Relaxed structures from a DFT study of these cases:
- an O vacancy with added 2 H near the interface of SiO2 on the polar faces of Al0.25Ga0.75N
- an O vacancy near the interface of SiO2 on the polar faces of Al0.25Ga0.75N

They can include metastable forms and reference structures, such as a clean host or a free molecule. Learned potentials proposed many of the starting structures, and made any amorphous part.

A periodic cell (Al20Ga59H8N75O72Si33), relaxed in r2SCAN:
267
Lattice="11.4786 0 0 -0.4415 11.4701 0 0.8757 -0.6175 24.9292" pbc="T T T"
N 2.285 8.852 0.45
N 8.483 7.188 0.502
N 4.614 11.072 0.583
N 9.39 4.168 0.684
N 6.228 4.907 0.745
N 3.282 5.731 0.722
N 0.146 6.46 0.705
N 5.412 7.946 0.687
N 1.02 3.409 0.846
N 10.743 9.579 0.844
N 7.776 10.338 0.839
N 1.866 0.427 0.863
N 10.363 1.145 0.926
N 7.213 1.917 0.863
N 4.119 2.712 0.949
Ga 10.281 7.729 1.236
Ga 4.082 9.313 1.217
Ga 6.783 0.098 1.346
Ga 3.732 0.862 1.302
Ga 11.14 4.714 1.339
Ga 8.018 5.418 1.257
Ga 1.907 7.046 1.268
Ga 7.208 8.531 1.31
Al 1.039 10.081 1.286
Ga 9.001 2.404 1.403
Ga 2.772 3.99 1.427
Al 5.008 6.189 1.377
Al 9.475 10.87 1.438
Al 0.582 1.671 1.456
Ga 5.897 3.184 1.497
N 8.023 5.473 3.243
N 10.263 7.747 3.214
N 4.093 9.249 3.219
N 1.088 10.008 3.202
N 6.763 0.111 3.297
N 3.713 0.877 3.278
N 0.615 1.669 3.318
N 8.963 2.428 3.346
N 11.158 4.715 3.284
N 4.994 6.244 3.276
N 1.96 7.039 3.255
N 7.147 8.51 3.258
N 9.433 10.819 3.31
N 5.897 3.23 3.408
N 2.795 4.022 3.359
Ga 1.937 0.354 3.878
Ga 10.313 1.149 3.928
Ga 4.108 2.677 3.939
Ga 1.018 3.46 3.946
Ga 9.379 4.234 3.922
Al 6.306 5.001 3.917
Al 3.249 5.775 3.905
Ga 0.151 6.508 3.873
Ga 8.503 7.248 3.892
Al 5.411 8.014 3.865
Al 2.369 8.787 3.882
Ga 10.769 9.528 3.867
Ga 7.65 10.299 3.917
Ga 4.56 11.046 3.912
Ga 7.198 1.897 3.963
N 1.924 0.373 5.825
N 6.311 5.008 5.811
N 3.219 5.792 5.808
N 0.173 6.487 5.847
N 8.511 7.281 5.845
N 5.401 8.06 5.777
N 2.391 8.773 5.81
N 10.761 9.549 5.816
N 10.306 1.145 5.861
N 7.178 1.87 5.899
N 4.1 2.68 5.877
N 0.981 3.477 5.877
N 9.429 4.247 5.869
N 7.612 10.342 5.873
N 4.585 11.039 5.878
Ga 2.77 3.993 6.448
Al 11.17 4.734 6.448
Al 1.914 7.018 6.421
Al 6.75 0.118 6.477
Ga 3.688 0.873 6.475
Ga 0.6 1.655 6.474
Ga 8.969 2.43 6.453
Ga 5.883 3.221 6.478
Ga 8.066 5.498 6.51
Ga 4.998 6.281 6.501
Ga 10.29 7.778 6.458
Ga 7.163 8.54 6.496
Al 4.128 9.289 6.451
Ga 1.043 10.065 6.458
Ga 9.418 10.819 6.455
N 11.172 4.715 8.33
N 1.917 7.002 8.324
N 6.743 0.139 8.369
N 3.661 0.924 8.429
N 0.63 1.618 8.42
N 8.963 2.424 8.371
N 5.848 3.269 8.428
N 2.802 3.961 8.383
N 10.262 7.814 8.406
N 4.164 9.269 8.367
N 1.051 10.133 8.428
N 9.425 10.819 8.395
N 8.021 5.487 8.46
N 5.048 6.286 8.497
N 7.121 8.521 8.462
Al 4.104 2.716 8.936
Ga 0.105 6.51 8.943
Ga 2.369 8.798 8.919
Al 1.945 0.414 9.04
Ga 10.289 1.154 9.001
Ga 7.186 1.945 9.002
Ga 1.023 3.438 9.019
Ga 9.402 4.209 9.005
Ga 3.262 5.725 9.031
Ga 7.643 10.325 9.002
Ga 4.548 11.08 9.032
Al 6.309 4.988 9.124
Ga 8.501 7.28 9.103
Ga 10.754 9.581 9.078
Al 5.41 8.047 9.153
N 4.069 2.769 10.773
N 10.277 1.191 10.922
N 7.218 1.949 10.934
N 9.423 4.159 10.908
N 0.139 6.545 10.869
N 2.347 8.734 10.863
N 7.678 10.34 10.917
N 1.975 0.439 10.989
N 0.99 3.367 10.957
N 3.193 5.768 11.021
N 8.521 7.289 11.045
N 4.52 11.059 11.023
N 6.31 4.966 11.084
N 5.333 8.117 11.148
N 10.793 9.632 11.084
Al 1.863 6.998 11.198
Ga 6.778 0.16 11.519
Ga 3.795 1.043 11.514
Al 0.538 1.62 11.548
Ga 11.188 4.719 11.492
Ga 1.148 10.098 11.514
Al 8.965 2.437 11.577
Ga 5.806 3.116 11.56
Ga 2.738 3.936 11.649
Ga 9.401 10.907 11.559
Ga 8.154 5.448 11.655
Ga 7.208 8.588 11.681
Al 3.934 9.373 11.68
Ga 4.975 6.247 11.793
Ga 10.307 7.784 11.756
O 5.049 1.967 13.014
H 8.962 2.377 13.15
O 2.752 9.749 13.144
O 11.802 1.124 13.187
H 2.79 3.808 13.166
O 11.408 5.131 13.239
O 7.018 0.027 13.29
H 10.51 7.877 13.276
O 8.707 5.329 13.369
O 7.538 8.978 13.445
O 5.025 6.016 13.614
O 9.155 11.075 13.685
Si 7.551 10.473 14.03
Si 10.096 5.151 14.161
Si 11.029 0.315 14.325
Si 5.194 2.24 14.629
O 3.308 7.662 14.619
Si 3.071 9.247 14.7
H 11.391 10.617 14.661
O 6.376 3.376 14.76
O 10.107 3.766 15.011
Si 4.184 6.33 14.953
O 4.482 9.971 14.954
O 3.723 2.683 15.141
O 3.039 5.207 15.239
O 10.188 6.37 15.254
O 5.59 0.984 15.553
O 10.776 1.286 15.587
O 1.147 3.242 15.608
O 6.995 10.529 15.559
Si 2.683 3.731 15.798
O 1.95 9.498 15.85
Si 11.075 2.866 15.92
O 7.801 5.501 15.915
Si 5.432 10.901 15.872
Si 7.125 4.004 16.065
O 5.102 6.552 16.315
Si 9.005 6.564 16.317
O 8.703 8.172 16.509
O 8.117 2.916 16.732
O 10.969 9.569 16.722
O 5.927 4.222 17.141
Si 1.035 9.334 17.197
O 2.922 3.76 17.376
Si 9.506 9.289 17.387
O 4.973 10.548 17.372
O 10.616 3.086 17.474
O 8.639 10.641 17.647
Si 5.611 5.726 17.653
O 9.498 6.115 17.791
Si 9.092 2.913 18.039
O 1.132 7.883 17.953
O 1.508 10.495 18.244
O 6.939 6.218 18.503
Si 3.138 4.576 18.732
O 4.384 5.617 18.687
O 8.986 1.52 18.831
O 9.875 8.811 18.892
Si 4.987 10.985 18.929
Si 8.527 -0.013 18.962
O 1.845 5.497 19.029
Si 8.444 5.708 18.952
O 4.521 0.849 19.129
O 8.585 4.089 19.055
O 6.952 -0.072 19.199
Si 1.417 7.025 19.327
Si 1.729 -0.406 19.761
O 3.443 3.397 19.778
O 4.502 9.691 19.804
O 2.119 1.153 19.949
Si 3.607 1.823 20.07
O 2.637 7.784 20.066
Si 9.986 9.779 20.203
O 11.235 10.793 20.161
O 8.926 6.415 20.321
O 11.601 6.849 20.308
O 8.705 10.743 20.282
Si 3.313 9.091 20.741
O 2.201 10.262 20.822
Si 10.203 7.077 21.081
O 10.066 8.671 21.353
O 4.338 1.884 21.504
O 5.788 -0.259 22.081
O 3.667 8.67 22.275
Si 5.251 1.156 22.596
O 10.115 6.438 22.6
O 6.169 8.639 23.15
O 5.337 4.176 23.241
O 1.552 7.324 23.239
O 11.487 4.268 23.287
O 2.747 4.718 23.341
O 6.449 1.936 23.368
O 10.191 1.919 23.381
O 8.774 4.102 23.377
O 7.402 6.258 23.405
O 1.547 0.892 23.488
O 4.688 6.609 23.538
Ga 6.018 10.373 23.524
O 8.202 -0.555 23.561
O 8.744 8.334 23.572
Si 2.692 8.393 23.56
O 10.337 10.359 23.605
O 4.132 0.652 23.738
Ga 7.013 3.721 23.727
Ga 1.18 5.584 23.679
Si 8.957 6.749 23.694
O 1.991 9.874 23.666
Si 10.203 3.465 23.795
Si 4.198 5.082 23.849
Si 6.153 7.242 23.839
Ga 11.281 0.601 23.875
Si 2.711 -0.045 24.031
Si 8.866 9.866 23.995
H 1.925 2.783 24.749
H 8.051 1.272 24.767
H 11.565 9.055 24.752
H 5.084 2.142 24.864

A periodic cell (Al20Ga59H8N75O72Si33, charge +1, net moment 1 μB), relaxed in r2SCAN:
267
Lattice="11.4786 0 0 -0.4415 11.4701 0 0.8757 -0.6175 24.9292" pbc="T T T"
N 8.514 7.145 0.511
N 2.329 8.811 0.46
N 4.652 11.045 0.585
N 9.437 4.131 0.688
N 3.322 5.692 0.728
N 0.189 6.422 0.714
N 5.441 7.916 0.694
N 6.267 4.871 0.753
N 1.913 0.401 0.873
N 10.407 1.108 0.931
N 7.258 1.885 0.869
N 4.164 2.673 0.949
N 1.064 3.372 0.853
N 10.781 9.54 0.853
N 7.814 10.314 0.864
Ga 10.323 7.689 1.237
Ga 4.122 9.284 1.22
Ga 3.776 0.828 1.31
Ga 11.186 4.676 1.345
Ga 8.06 5.374 1.259
Ga 1.951 7.008 1.273
Ga 7.245 8.499 1.309
Al 1.082 10.047 1.275
Ga 6.818 0.069 1.351
Ga 9.049 2.369 1.407
Ga 2.818 3.95 1.428
Al 5.048 6.153 1.378
Al 9.52 10.835 1.445
Al 0.625 1.637 1.461
Ga 5.939 3.147 1.498
N 8.08 5.425 3.248
N 10.322 7.704 3.221
N 4.149 9.212 3.224
N 1.144 9.967 3.201
N 6.816 0.074 3.307
N 3.767 0.838 3.288
N 0.668 1.628 3.328
N 11.214 4.672 3.294
N 5.048 6.2 3.281
N 2.015 6.997 3.261
N 7.203 8.467 3.261
N 9.494 10.78 3.321
N 9.02 2.388 3.357
N 5.95 3.186 3.413
N 2.849 3.979 3.365
Ga 1.991 0.31 3.873
Ga 10.37 1.109 3.935
Ga 4.163 2.636 3.943
Ga 1.075 3.418 3.95
Ga 9.439 4.192 3.929
Al 6.364 4.957 3.912
Al 3.303 5.731 3.906
Ga 0.213 6.463 3.875
Ga 8.562 7.201 3.881
Al 5.466 7.972 3.858
Al 2.426 8.745 3.878
Ga 10.832 9.484 3.865
Ga 7.708 10.259 3.904
Ga 4.614 11.005 3.913
Ga 7.255 1.86 3.961
N 1.99 0.324 5.827
N 6.383 4.954 5.811
N 3.28 5.742 5.813
N 8.586 7.223 5.838
N 5.468 8.011 5.773
N 2.461 8.726 5.809
N 10.837 9.497 5.825
N 10.375 1.102 5.881
N 7.249 1.83 5.904
N 4.164 2.636 5.889
N 1.048 3.428 5.888
N 9.502 4.2 5.887
N 0.25 6.433 5.859
N 7.685 10.298 5.868
N 4.651 10.994 5.886
Al 1.988 6.979 6.428
Ga 10.365 7.718 6.443
Al 4.195 9.239 6.445
Ga 9.491 10.766 6.439
Al 6.821 0.075 6.457
Ga 3.751 0.826 6.472
Ga 0.679 1.608 6.472
Ga 9.035 2.388 6.454
Ga 5.949 3.173 6.475
Ga 2.832 3.947 6.456
Al 11.245 4.685 6.461
Ga 8.133 5.447 6.508
Ga 5.063 6.225 6.477
Ga 7.241 8.487 6.455
Ga 1.126 10.014 6.458
N 2.006 6.973 8.344
N 6.831 0.1 8.355
N 3.728 0.871 8.432
N 0.719 1.564 8.434
N 9.038 2.379 8.396
N 5.923 3.208 8.44
N 2.865 3.908 8.399
N 11.256 4.66 8.36
N 10.353 7.74 8.396
N 7.224 8.461 8.415
N 4.251 9.212 8.367
N 1.153 10.079 8.439
N 9.511 10.76 8.401
N 8.097 5.426 8.476
N 5.124 6.212 8.463
Ga 10.386 1.106 8.94
Al 4.171 2.659 8.931
Ga 7.705 10.26 8.947
Ga 7.252 1.893 8.995
Ga 9.488 4.17 9.007
Ga 3.34 5.678 9.025
Ga 0.209 6.459 8.955
Ga 2.471 8.759 8.98
Ga 10.866 9.499 9.023
Ga 4.632 11.034 8.999
Al 2.026 0.355 9.066
Ga 1.099 3.377 9.055
Al 6.373 4.933 9.121
Ga 8.59 7.227 9.083
Al 5.522 7.965 9.079
N 4.138 2.701 10.768
N 10.359 1.124 10.902
N 0.258 6.492 10.888
N 7.747 10.271 10.883
N 2.045 0.376 11.043
N 7.312 1.909 10.982
N 1.047 3.282 11.022
N 9.512 4.092 10.951
N 3.277 5.712 11.009
N 8.633 7.221 11.031
N 5.522 7.989 11.007
N 2.489 8.718 10.986
N 10.903 9.543 11.024
N 4.642 11.023 10.972
N 6.367 4.906 11.096
Al 1.98 6.965 11.246
Ga 9.506 10.78 11.3
Al 9.062 2.36 11.402
Ga 6.867 0.092 11.519
Ga 3.887 0.969 11.519
Ga 11.288 4.684 11.53
Al 0.615 1.512 11.613
Ga 5.855 3.071 11.575
Ga 2.826 3.881 11.647
Ga 8.2 5.404 11.634
Al 4.239 9.259 11.626
Ga 1.22 10.031 11.593
Ga 10.409 7.719 11.738
Ga 7.311 8.507 11.654
Ga 5.04 6.217 11.782
O 5.051 1.949 13.026
O 11.663 0.833 13.213
H 2.871 3.81 13.167
O 7.112 0.065 13.291
H 9.391 1.905 13.338
O 11.381 5.168 13.271
H 10.555 7.876 13.257
O 8.669 5.216 13.362
O 7.498 8.935 13.424
O 4.938 6.156 13.62
O 1.579 9.818 13.614
Si 10.318 0.899 14.109
H 0.844 10.25 14.083
Si 7.431 10.385 14.109
O 9.034 10.973 14.138
Si 10.057 5.222 14.174
Si 5.143 2.301 14.63
O 3.143 7.781 14.583
O 6.317 3.452 14.706
Si 2.734 9.307 14.814
O 3.984 10.314 14.767
Si 4.06 6.452 14.937
O 3.674 2.766 15.132
O 10.078 3.878 15.076
O 2.944 5.292 15.207
O 10.075 6.486 15.208
O 6.59 10.322 15.507
O 5.567 1.061 15.564
O 10.671 1.45 15.569
O 1.099 3.317 15.669
Si 2.643 3.817 15.812
O 7.674 5.64 15.837
Si 5.109 10.935 15.793
Si 11.029 2.993 16.013
Si 7.023 4.139 16.011
O 1.891 9.493 16.15
O 4.926 6.689 16.328
Si 8.887 6.673 16.278
O 8.602 8.276 16.476
O 8.037 3.072 16.678
O 10.871 9.668 16.652
O 5.801 4.348 17.056
Si 9.402 9.417 17.324
O 4.592 10.555 17.269
O 2.894 3.847 17.383
Si 0.838 9.371 17.366
O 10.514 3.156 17.546
O 8.502 10.753 17.521
Si 5.471 5.828 17.637
O 9.362 6.185 17.746
Si 8.948 3.004 18.029
O 0.908 7.891 18.032
O 1.236 10.525 18.435
O 6.813 6.316 18.456
O 4.292 5.664 18.72
Si 5.199 -0.464 18.823
Si 8.332 0.045 18.846
O 8.757 1.593 18.764
Si 3.048 4.618 18.775
O 9.816 8.992 18.838
Si 8.307 5.791 18.917
O 6.75 -0.087 18.971
O 8.433 4.172 19.038
O 4.338 0.891 19.076
O 1.735 5.518 19.065
Si 1.28 7.038 19.378
O 3.318 3.417 19.806
O 4.314 9.746 19.759
Si 1.55 -0.366 19.958
O 2.014 1.175 20.12
Si 3.509 1.845 20.112
O 2.512 7.809 20.076
Si 9.805 9.878 20.213
O 8.499 10.814 20.175
O 8.787 6.482 20.286
O 11.467 6.892 20.348
O 11.051 10.89 20.393
Si 3.194 9.109 20.755
O 2.058 10.249 20.943
Si 10.052 7.125 21.075
O 9.822 8.713 21.313
O 4.363 1.881 21.479
O 5.822 -0.272 22.059
O 3.657 8.655 22.249
Si 5.271 1.14 22.574
O 10.046 6.441 22.564
O 5.372 4.169 23.233
O 6.154 8.617 23.157
O 11.49 4.278 23.276
O 1.583 7.287 23.252
O 6.465 1.916 23.358
O 10.236 1.892 23.383
O 8.802 4.077 23.394
O 2.775 4.665 23.353
O 7.392 6.22 23.416
O 1.576 0.843 23.491
O 4.681 6.592 23.549
Ga 6.043 10.36 23.51
Si 2.731 8.349 23.569
O 8.72 8.297 23.633
O 10.363 10.31 23.622
O 7.791 10.882 23.568
O 4.158 0.622 23.716
Ga 7.039 3.695 23.728
Ga 1.218 5.548 23.686
Si 8.944 6.709 23.714
O 2.027 9.827 23.719
Si 10.236 3.439 23.797
Si 6.154 7.22 23.846
Ga 11.31 0.558 23.875
Si 4.224 5.05 23.854
Si 2.748 -0.081 24.039
Si 8.889 9.833 24.019
H 8.101 1.239 24.772
H 1.97 2.746 24.756
H 11.599 9.016 24.761
H 5.133 2.095 24.864

A periodic cell (Al20Ga59H8N75O72Si33), relaxed in r2SCAN:
267
Lattice="11.4786 0 0 -0.4415 11.4701 0 0.8757 -0.6175 24.9292" pbc="T T T"
N 2.289 8.836 0.447
N 8.486 7.171 0.497
N 4.615 11.059 0.586
N 9.394 4.152 0.687
N 6.233 4.89 0.75
N 3.286 5.714 0.725
N 0.15 6.443 0.707
N 5.414 7.928 0.689
N 1.024 3.392 0.85
N 10.746 9.561 0.845
N 7.777 10.321 0.841
N 1.87 0.412 0.863
N 10.365 1.128 0.928
N 7.216 1.9 0.868
N 4.124 2.694 0.954
Ga 10.284 7.71 1.238
Ga 4.085 9.296 1.218
Ga 3.735 0.845 1.309
Ga 11.145 4.697 1.344
Ga 8.023 5.401 1.26
Ga 1.911 7.029 1.271
Ga 7.211 8.512 1.311
Al 1.043 10.063 1.284
Ga 6.785 0.08 1.352
Ga 9.005 2.388 1.408
Ga 2.776 3.972 1.431
Al 5.011 6.171 1.382
Al 9.476 10.852 1.439
Al 0.584 1.653 1.458
Ga 5.902 3.166 1.503
N 8.027 5.449 3.248
N 10.266 7.722 3.217
N 4.097 9.227 3.22
N 1.092 9.986 3.2
N 6.767 0.089 3.303
N 3.718 0.856 3.283
N 0.617 1.647 3.321
N 11.161 4.692 3.289
N 4.998 6.22 3.282
N 1.963 7.015 3.257
N 7.15 8.486 3.261
N 9.436 10.796 3.311
N 8.967 2.406 3.351
N 5.902 3.208 3.415
N 2.798 4.001 3.364
Ga 1.94 0.331 3.878
Ga 10.316 1.125 3.933
Ga 4.113 2.656 3.945
Ga 9.384 4.21 3.932
Al 6.311 4.979 3.926
Al 3.253 5.753 3.913
Ga 0.156 6.483 3.881
Ga 8.506 7.223 3.897
Al 5.414 7.991 3.87
Al 2.373 8.763 3.883
Ga 10.773 9.504 3.867
Ga 7.654 10.275 3.92
Ga 4.564 11.021 3.918
Ga 7.203 1.875 3.971
Ga 1.021 3.437 3.951
N 1.929 0.346 5.822
N 6.318 4.981 5.822
N 3.222 5.766 5.816
N 5.402 8.033 5.783
N 2.393 8.744 5.808
N 10.764 9.517 5.814
N 10.31 1.117 5.866
N 7.186 1.843 5.908
N 4.106 2.657 5.883
N 0.985 3.449 5.882
N 9.434 4.216 5.881
N 0.178 6.454 5.856
N 8.512 7.247 5.85
N 7.616 10.313 5.877
N 4.589 11.01 5.884
Al 1.918 6.995 6.432
Al 6.755 0.09 6.481
Ga 3.691 0.847 6.473
Ga 0.606 1.626 6.475
Ga 8.977 2.399 6.468
Ga 5.89 3.193 6.485
Ga 2.772 3.968 6.457
Al 11.175 4.7 6.463
Ga 8.074 5.465 6.525
Ga 5 6.254 6.509
Ga 10.294 7.746 6.459
Ga 7.164 8.509 6.498
Al 4.124 9.259 6.46
Ga 1.048 10.036 6.457
Ga 9.424 10.787 6.457
N 1.919 6.98 8.336
N 6.749 0.112 8.376
N 3.669 0.899 8.424
N 0.638 1.582 8.416
N 8.976 2.383 8.394
N 5.861 3.236 8.439
N 2.804 3.932 8.391
N 11.176 4.667 8.351
N 10.265 7.771 8.402
N 4.154 9.237 8.378
N 1.054 10.106 8.413
N 9.431 10.779 8.395
N 8.034 5.442 8.484
N 5.05 6.254 8.506
N 7.119 8.485 8.463
Al 4.111 2.688 8.933
Ga 0.109 6.469 8.945
Al 1.952 0.377 9.04
Ga 10.313 1.106 9.003
Ga 7.196 1.912 9.013
Ga 1.032 3.387 9.043
Ga 9.414 4.163 9.038
Ga 3.259 5.7 9.042
Ga 2.352 8.783 8.964
Ga 7.647 10.287 8.997
Ga 4.548 11.048 9.022
Al 6.311 4.958 9.136
Ga 8.505 7.248 9.106
Ga 10.773 9.536 9.073
Al 5.405 8.019 9.158
N 4.089 2.748 10.77
N 10.298 1.116 10.932
N 0.138 6.484 10.866
N 2.296 8.733 10.906
N 7.668 10.296 10.91
N 2.009 0.421 10.955
N 7.24 1.918 10.968
N 1.005 3.297 10.983
N 9.433 4.082 10.97
N 3.185 5.745 11.031
N 8.516 7.248 11.049
N 10.799 9.559 11.042
N 4.523 11.032 11.012
N 6.309 4.94 11.096
Al 1.851 6.983 11.207
N 5.317 8.096 11.152
Ga 6.773 0.112 11.509
Ga 3.794 1.013 11.467
Al 8.996 2.341 11.537
Ga 11.219 4.662 11.518
Ga 9.42 10.794 11.533
Al 0.567 1.518 11.635
Ga 5.811 3.095 11.577
Ga 2.748 3.904 11.65
Ga 8.151 5.416 11.66
Ga 10.32 7.743 11.732
Ga 7.196 8.552 11.686
Al 3.899 9.36 11.672
Ga 1.083 10.156 11.693
Ga 4.964 6.231 11.797
O 11.89 0.241 13.009
O 5.075 1.996 13.027
H 11.171 2.325 13.122
O 2.713 9.793 13.146
H 9.141 1.924 13.193
H 2.801 3.781 13.171
O 6.961 0.014 13.286
O 11.414 5.167 13.25
H 10.511 7.857 13.252
O 8.699 5.275 13.375
O 7.527 8.976 13.445
O 5.026 6.039 13.624
O 9.098 11.096 13.636
Si 10.615 0.98 13.779
Si 7.522 10.477 14.015
Si 10.1 5.215 14.162
Si 5.225 2.281 14.632
O 3.327 7.717 14.617
O 6.422 3.409 14.742
Si 3.055 9.3 14.7
O 4.455 10.047 14.94
Si 4.188 6.377 14.958
O 3.761 2.743 15.146
O 10.115 3.861 15.058
O 3.035 5.261 15.249
O 10.163 6.464 15.217
O 10.791 1.381 15.334
O 5.621 1.037 15.573
O 1.174 3.279 15.588
O 6.981 10.542 15.55
Si 2.709 3.776 15.798
O 1.938 9.548 15.846
Si 11.104 2.907 15.885
O 7.802 5.555 15.908
Si 5.426 10.942 15.868
Si 7.145 4.05 16.054
O 5.104 6.591 16.322
Si 8.996 6.634 16.303
O 8.688 8.235 16.506
O 8.141 2.96 16.715
O 10.956 9.649 16.654
O 5.936 4.252 17.12
Si 1.004 9.388 17.177
O 10.647 3.001 17.447
O 2.931 3.786 17.378
Si 9.508 9.366 17.352
O 4.964 10.579 17.365
Si 5.619 5.752 17.649
O 8.626 10.703 17.634
O 9.513 6.168 17.764
O 1.098 7.928 17.925
Si 9.113 2.924 18.022
O 1.467 10.532 18.25
O 6.953 6.232 18.493
Si 3.14 4.607 18.733
O 4.399 5.632 18.691
O 8.961 1.556 18.845
Si 5.415 -0.454 18.922
Si 8.468 5.739 18.927
O 9.91 8.885 18.853
Si 8.51 0.019 18.963
O 8.645 4.124 19.023
O 1.847 5.541 18.995
O 4.506 0.88 19.118
O 6.936 -0.04 19.2
Si 1.403 7.066 19.293
Si 1.716 -0.374 19.773
O 3.429 3.429 19.787
O 4.493 9.72 19.795
O 2.112 1.184 19.96
O 2.625 7.824 20.028
Si 3.602 1.851 20.073
Si 9.985 9.814 20.192
O 11.227 10.838 20.2
O 8.931 6.443 20.3
O 11.598 6.879 20.287
O 8.693 10.764 20.272
Si 3.305 9.114 20.729
O 2.199 10.29 20.822
Si 10.203 7.098 21.07
O 10.05 8.691 21.33
O 4.349 1.894 21.5
O 5.784 -0.264 22.084
O 3.661 8.662 22.255
Si 5.25 1.154 22.595
O 10.114 6.444 22.582
O 5.344 4.17 23.242
O 1.559 7.309 23.235
O 6.16 8.63 23.158
O 11.483 4.265 23.287
O 2.751 4.7 23.344
O 6.451 1.927 23.37
O 10.195 1.909 23.381
O 8.778 4.097 23.381
O 7.401 6.247 23.401
O 1.545 0.876 23.491
O 4.684 6.599 23.538
Ga 6.016 10.367 23.527
O 8.203 -0.568 23.562
O 8.742 8.322 23.57
Si 2.699 8.379 23.552
O 10.337 10.345 23.61
O 4.127 0.653 23.733
Ga 7.017 3.71 23.732
Ga 1.186 5.57 23.682
Si 8.958 6.737 23.686
O 2 9.861 23.666
Si 10.207 3.454 23.798
Si 6.152 7.23 23.841
Ga 11.279 0.587 23.878
Si 4.201 5.069 23.852
Si 2.713 -0.057 24.031
Si 8.865 9.852 23.997
H 8.054 1.255 24.772
H 1.929 2.766 24.753
H 11.566 9.035 24.752
H 5.089 2.123 24.87
